formula & symmetry & case & theory & remark & result \\
\hline
gaseous CO & - & name: carbon monoxide & ωB97M-V//ωB97X-D3(BJ) & - & ionisation energy (vertical) 14.23 eV; ionization energy (adiabatic) 14.21 eV \\
gallium zinc oxide (amorphous, 5 Ga per 1 Zn) & - & O atom (bonded to 2 Ga and 1 Zn; 3.52 Å from the defect) at interstitial H (charge -1; as a hydroxyl; nearest metals Ga at 2.3 Å, Zn at 2.4 Å, Ga at 2.5 Å, Ga at 2.6 Å and Ga at 2.7 Å) & LAK on r²SCAN geometries & such values missed their lab check; a learned potential made the glass; metals trap two of the electrons, and in HSE06 such forms are almost never as stable as charge +1; includes a lasting rearrangement of the glass & ¹⁷O QCC (C_Q) 4.12 MHz \\
indium gallium oxide (amorphous, 1 In per 2 Ga) & - & O atom (bonded to 1 In and 2 Ga; 3.00 Å from the defect) at interstitial H (charge -1; as H on metal; nearest metals Ga at 1.5 Å, In at 3.0 Å, In at 3.0 Å, Ga at 3.1 Å and Ga at 3.2 Å) & LAK on r²SCAN geometries & such values missed their lab check; a learned potential made the glass; usually not the lowest form at this charge & ¹⁷O QCC (C_Q) 4.89 MHz \\
an isolated pair of neutral In and Lu atoms & - & lowest electronic state found, relative to the separate atoms & scalar-relativistic CCSD(T) & not checked against measurements & pair interaction energy at an interatomic distance of 1.6 Å 23.21 eV; pair interaction energy at an interatomic distance of 1.8 Å 10.64 eV; pair interaction energy at an interatomic distance of 2 Å 4.464 eV; pair interaction energy at an interatomic distance of 2.2 Å 1.261 eV; pair interaction energy at an interatomic distance of 2.4 Å -0.378 eV; pair interaction energy at an interatomic distance of 2.6 Å -1.147 eV \\
a-InGaZnO₄ obtained at a quenching rate of 3 K ps⁻¹ & - & O atom (bonded to 2 Ga and 1 Zn; 3.36 Å from the defect) at interstitial H (charge -1; as H on metal; nearest metals Zn at 1.8 Å, In at 2.0 Å, Zn at 2.1 Å, Ga at 3.1 Å and Ga at 3.4 Å) & r2SCAN meta-GGA & not checked against measurements; a learned potential made the glass; usually not the lowest form at this charge; includes a lasting rearrangement of the glass; without the cell's charged background, about 0.2 eV higher per unit of positive charge; with the core hole its sign may differ & initial-state contribution to the O 1s binding energy shift from the average over O atoms in the defect-free film 0.04 eV; defect-induced initial-state shift in the O 1s binding energy of the same atom 0.02 eV \\
amorphous Si2N2O & - & reaction Si-N + H2 → Si-H + H-N of one molecule with one Si-N bond, at one 1.77 Å bond picked for a low transition state, with the attacked Si bonded to 4 N, and the leaving N to 3 Si at angles of 120° and 132° to the bond & transition-state theory on r²SCAN+rVV10 & not checked against measurements; a learned potential made the glass; other bonds change too; the highest of 2 saddles; rough, as the saddle's unstable mode wasn't resolved; no tunnelling or back reaction & log10(A/s⁻¹) at 900 °C (ZPE term included in A) 11.1 \\
amorphous 1:1:2 indium-gallium-zinc oxide & - & O atom (bonded to 1 In, 1 Ga and 1 Zn; 2.95 Å from the defect) at an O vacancy (charge +2; the missing O was bonded to 2 Ga and 1 Zn; nearest metals Ga at 1.7 Å, Zn at 1.9 Å, Ga at 1.9 Å, Zn at 3.3 Å and In at 3.3 Å) & HSE06 on r²SCAN geometries & such values missed their lab check; a learned potential made the glass; the structure isn't a minimum in HSE06; includes a lasting rearrangement of the glass & ¹⁷O QCC (C_Q) 5.64 MHz \\
CoCp adsorbed on Si-terminated CoSi2(111) & - & - & rev-vdW-DF2 & this method missed its lab check & energy of formation from Co(s), CH₄(g) and H₂(g) 4.06 eV \\
reaction Ru(acac)(CO)* → Ru(acac)* + CO* on Ru(10-15) & - & acac: acetylacetonate & RPBE//rev-vdW-DF2 & this method puts whole depositions too far uphill & ΔE_rxn (species adsorbed separately) 0.19 eV \\
amorphous SiO2 with 4.1 OH per nm² & - & HfCl4 adsorbed on a full inhibitor layer of (3-aminopropyl)triethoxysilane (bound by APTES + H* → SiC7H18NO2* + C2H6O; 1.4 per nm²), 1.45 nm² cell & ωB97M-V//r²SCAN+rVV10 & not checked against measurements; one patch of a glass that a learned potential made; the slab has a lower form & adsorption energy for molecular (undissociated) adsorption, negative if favourable -1.01 eV \\
Sn substituting for Al at the Σ5 (310)[001] symmetric tilt grain boundary in NiAl with the CsCl structure & - & most favorable segregation site, 1 solute per 0.78 nm² & r2SCAN meta-GGA & - & smallest Sn-Ni spacing around the Sn solute 2.66 Å; smallest Sn-Al spacing around the Sn solute 2.92 Å; V_Vor(Sn solute) 14.8 Å³ \\
clean bixbyite In₂O₃(111) & - & ligand transfer O* + NbCl5 → O-NbCl4* + Cl*, which hands Cl to a top In atom (originally bonded to 5 O), surface area of 1.78 nm² per cell & r²SCAN+rVV10 & - & TS Bader partial charge on the reacting In atom 1.92 e; TS Bader partial charge on the reacting O atom -1.25 e; TS Bader partial charge on the reacting Nb atom 2.52 e; TS Bader partial charge on the reacting Cl atom -0.60 e \\
dissociation of adsorbed CH₃CN into adsorbed CH₂CN and H on the N/Ti-terminated TiN(100) surface & - & - & rev-vdW-DF2 & not checked against measurements & ΔE_rxn (species adsorbed separately) 0.09 eV \\
the gas-phase ion-pair formation e⁻ + MnH(CO)5 → Mn(CO)5⁺ + H⁻ + e⁻ & - & - & r²SCAN-D4//ωB97X-D3(BJ) & not checked against measurements & thermochemical threshold E_th(0 K) 9.98 eV \\
S in place of one Al atom 2.7 Å below the Al-terminated γ-TiAl(110) surface & - & indices of the four-atom cell & r²SCAN+rVV10 on rescaled rev-vdW-DF2 geometries & the same calculation in rev-vdW-DF2 missed its lab check on pure metals; the slab may have a lower magnetic state & substitution energy ΔE_sub (S reservoir: H₂S gas minus H₂, Al reservoir: solid Al) 0.54 eV; ΔE_seg (this site minus the equivalent site at 5.5 Å depth) 0.16 eV \\
reaction NH* + O* → OH* + N* on Al-terminated Al₃Ti(110) & - & - & rev-vdW-DF2 & not checked against measurements & ΔE_rxn (species adsorbed separately) 1.13 eV \\
gaseous Al(CH3CH(CH3)O)I2 & - & partial pressure 10 Pa in 100 Pa of N₂ & unimolecular rate theory on CCSD(T)//PBE0-D3(BJ) & the same calculation in ωB97M-V missed its lab check on main-group rates & log10 of the total rate of unimolecular breakdown in one step, in s⁻¹, at 100 °C -7.0; log10 of the total rate of unimolecular breakdown in one step, in s⁻¹, at 200 °C -1.7; log10 of the total rate of unimolecular breakdown in one step, in s⁻¹, at 300 °C 0.9; log10 of the total rate of unimolecular breakdown in one step, in s⁻¹, at 400 °C 2.7; temperature giving a total first-order rate constant of 0.01 s⁻¹ for one-step unimolecular decomposition 190 °C \\
Ge dangling bond (backed by two Ge and one O) with P in place of the Ge near the interface of Al2O3 on Ge(001) & - & 0.8 Å into the germanium from its upper (001) interface with Al₂O₃ (interface 1) & r2SCAN meta-GGA & one site in one model; a metastable level in HSE06; the same calculation in HSE06 missed its lab check & Fermi energy relative to the Ge VBM at which charge states -1 and -2 are equally stable 0.18 eV \\
initially bare Ir(111), after adsorbing 3.9 I per nm² & - & reaction HI(g) → I(surface) + 1/2 H2(g), 0.76 nm² cell & rev-vdW-DF2//r²SCAN+rVV10 & r2SCAN+rVV10 missed its lab check & mean energy of reaction for building up this coverage from zero -1.86 eV \\
tetragonal rutile tin(IV) oxide & - & Ni in an interstitial position (Niᵢ), atoms exchanged with reservoirs of the pure elements & r²SCAN with HSE06 band edges & a lower state may be missing; not checked against measurements & defect formation enthalpy with the Fermi energy at midgap -0.58 eV; thermodynamically stable charge state at E_F = E_VBM + E_g/2 2 e \\
NH₃* → NH₂* + H* on Mo(110) precovered with 10.7 F/nm² & - & in-plane cell area 1.12 nm² & optB88-vdW//rev-vdW-DF2 & not checked against measurements; the layer has a lower arrangement that the search missed & ΔE_rxn (species adsorbed separately) -0.42 eV \\
NiSi₂ (nickel disilicide) & Fm-3m & free-standing [110] nanowire (d = 1.34 nm), 41 atoms per unit cell, composition Ni₁₄Si₂₇ & PBEsol on rescaled r²SCAN geometries & this method missed its lab check on elements' work functions & work function 4.67 eV \\
amorphous Al₂O₃ film surface with an areal OH density of 7.2/nm² & - & reaction O-[C3H9Si]* + MoO2Br2 → O-MoO2Br* + [C3H9Si]Br at a full inhibitor layer of (dimethylamino)trimethylsilane (bound by SiMe3(NMe2) + H* → SiC3H9* + C2H7N; 2.7 per nm²), less one molecule per cell,, 10 Pa gas pressure, 1.11 nm² cell & transition-state theory on ωB97M-V//r²SCAN+rVV10 & not checked against measurements; one patch of a glass that a learned potential made; the slab has a lower form; with estimated vibrations & base-10 logarithm of the unimolecular rate constant from the adsorbed state in s⁻¹ at 400 °C 1.7 \\
WC & P-6m2 & WC-type structure, in tension along [2-1-10], other stresses relaxed & GGA-PBEsol & - & true stress at 1% tensile strain 6.10 GPa; true stress at 2.5% tensile strain 14.6 GPa; true stress at 5% tensile strain 26.8 GPa; true stress at 7.5% tensile strain 37.2 GPa; true stress at 10% tensile strain 46.0 GPa; true stress at 12.5% tensile strain 52.9 GPa \\
bare (001) surface of C54-TiSi₂ & - & surface Ti atom (bonded to 7 Si, and to N of the adsorbate; level with the adsorbate-free surface's top heavy atom) beside intact adsorbed aniline, surface concentration Γ = 0.64 nm⁻² & RPBE ΔSCF on r²SCAN+rVV10 geometries & its lab check passed, but had no case like this; the thin slab distorts; the surface is metastable, as it has a lower form; a bond of the surface opens & Ti 2p3/2 relative binding energy (substrate line set to zero) 0.52 eV \\
amorphous 4:1:1 indium-gallium-zinc oxide & - & O atom (bonded to 4 In; 3.27 Å from the defect) at an O vacancy holding two H (charge +2; as one H on metal and a hydroxyl; the missing O was bonded to 3 In and 1 Zn; nearest metals Zn at 1.9 Å, In at 2.1 Å, In at 2.2 Å, In at 2.4 Å and In at 3.6 Å) & r2SCAN meta-GGA & not checked against measurements; a learned potential made the glass; without the cell's charged background, about 0.2 eV higher per unit of positive charge; with the core hole its sign may differ & initial-state contribution to the O 1s binding energy shift from the average over O atoms in the defect-free film 0.53 eV; defect-induced initial-state shift in the O 1s binding energy of the same atom 0.08 eV \\
indium gallium oxide (amorphous, 1 In per 5 Ga) & - & H atom (neighbours Ga at 1.64 Å (which has 4 O), Ga at 1.83 Å (4 O); nearest O at 2.41 and 2.60 Å) at an O vacancy holding one H (charge 0; as H on metal; the missing O was bonded to 3 Ga; nearest metals Ga at 1.7 Å, Ga at 1.9 Å, Ga at 2.2 Å, In at 3.1 Å and Ga at 3.4 Å) & r2SCAN meta-GGA & a learned potential made the glass; this form is never the stable one in HSE06 & s-like net spin within the atom's PAW radius 0.003 electrons \\
Sr in place of Hf paired with a vacancy of O at the 180° domain wall on (010) in polar orthorhombic (Pca21) Hf0.5Zr0.5O2 & - & with the tetragonal pattern reversed and the polar layers in register, which is locally Pbca, cations ordered in planes that alternate along c, charge 0, defect at (0, 0, 0) and (0.25, -0.25, 0.25) of the non-polar parent's cell, 3-fold O site, one defect per 53 Å² of wall & r²SCAN+rVV10 & - & min. Sr bond length (most stable DW site) 2.25 Å; QTAIM (Bader) net charge of Sr at its lowest-energy position at the domain wall 1.57 e; shortest bond length of Sr in the energetically favored domain 2.24 Å; Bader charge of Sr in its preferred domain 1.57 e \\
rhombohedral germanium(II) telluride & - & Re substitutional on Ge (Re_{Ge}) & r²SCAN+rVV10 & the spin is unsure & N_unpaired (q = +2) 3; N_unpaired (q = +1) 2; N_unpaired (q = 0) 1; N_unpaired (q = -1) 0.0; local magnetic moment on the Re atom in charge state +2, within its PAW sphere 2.04 μ_B; local magnetic moment on the Re atom in charge state +1, within its PAW sphere 1.49 μ_B \\
Zn substituting for Mo in free-standing monolayer 2H-MoTe₂ & - & - & r²SCAN+rVV10 & such values missed their lab check & (-1/-2) level relative to the valence band maximum 1.36 eV; (-1/-2) level's depth below the conduction band minimum -0.19 eV; ε(-1/-2) vs. vacuum -3.71 eV \\
an As dangling bond (backed by one Al, one Ga and one In) near the interface of Al2O3 on As-terminated In0.5Ga0.5As(001) & - & 1.0 Å into the In0.5Ga0.5As from interface 2, the lower As-terminated (001) face of In0.5Ga0.5As against Al2O3, total charge +1, reaction: As-H → bare As + H in a nearby bond & r²SCAN + harmonic transition-state theory & one path at one site in one model; the bonds that change differ from those named; an end point may not be fully relaxed; more than one step, with one saddle converged; the products have a lower arrangement; only H's modes are counted; no tunnelling; not checked against measurements & hydrogen-to-deuterium isotope effect on the backward reaction rate at 125 °C 2.3; hydrogen-to-deuterium isotope effect on the backward reaction rate at 400 °C 1.8 \\
initially bare Si(100), with buckled dimers (p(2×2)), after adsorbing 1.7 Br per nm² & - & reaction 1/2 Br2(g) → Br(surface), 1.18 nm² cell & r²SCAN+rVV10 & this method missed its lab check on metals & mean energy of reaction for building up this coverage from zero -2.47 eV \\